Simulation summary

Compound; Space group; Theory; Computed E_gap [eV]
rhombohedral Cd3Zn4S6Se; R3m; DD-RSH-CAM; 2.77